DFT results

CdGeP2 chalcopyrite, vacant P site (Va_{P}) by DD-RSH-CAM → (+/0) donor level above the valence band 0.54 eV, (+/0) donor level below the conduction band 1.17 eV, (0/−) acceptor level above the valence band 0.73 eV, (0/−) acceptor level below the conduction band 0.98 eV
chalcopyrite GaAgS2 in I-42d, vacant S site (Va_{S}) by r²SCAN with HSE06 band edges → (2+/0) transition level above the valence band 0.64 eV, (2+/0) transition level below the conduction band 1.61 eV, (0/−) acceptor level above the valence band 1.79 eV, (0/−) acceptor level below the conduction band 0.46 eV, (−/2−) double acceptor level above the valence band 2.24 eV, (−/2−) double acceptor level below the conduction band 0.01 eV
KNdS2 in R-3m, no. 166, Co incorporated on the Nd sublattice by HSE06 (remark: 4f levels left out) → (4+/3+) transition level above the valence band 0.38 eV, (4+/3+) transition level below the conduction band 2.75 eV, (3+/2+) triple donor level above the valence band 0.69 eV, (3+/2+) triple donor level below the conduction band 2.44 eV, (2+/−) transition level above the valence band 0.75 eV, (2+/−) transition level below the conduction band 2.38 eV
K2NiF4-type ZrBa2O4, substitutional La impurity at the Ba site (La_{Ba}) by r²SCAN with HSE06 band edges (remark: further charges may be stable) → (+/0) donor level above the valence band 4.60 eV, (+/0) donor level below the conduction band 0.01 eV
m-HfO2, Nb–Ca defect pair (Nb_{Hf}–Ca_{Hf}) by PBE0 → (−/2−) double acceptor level above the valence band 4.66 eV, (2−/3−) triple acceptor level above the valence band 5.44 eV
ordered AgTe0.5S1.5 in Cc, substitutional Sr impurity at the Ag site (Sr_{Ag}), at (0.0, 0.28, 0.46), Wyckoff 4a by r²SCAN with HSE06 band edges → (+/−) transition level above the valence band 1.50 eV, (+/−) transition level below the conduction band 0.77 eV
BeCdS2 in I-42d, Be interstitial (Be_{i}) by DD-RSH-CAM (remark: further charges may be stable) → (2+/0) transition level above the valence band 3.09 eV, (2+/0) transition level below the conduction band 0.97 eV
BaMg2Sb2 in P-3m1, interstitial Sb by HSE06 (remark: further charges may be stable) → (0/−) acceptor level above the valence band 1.06 eV, (0/−) acceptor level below the conduction band 0.30 eV